DFT results

sapphire (aluminium oxide), Pt at the Al position, q = -1, S = 1, approximate C3 symmetry
functional: HSE06 hybrid DFT
spin population summed over all Al atoms: 0.00 electrons
spin population summed over all O atoms: 0.63 electrons
spin population summed over all Pt atoms: 1.37 electrons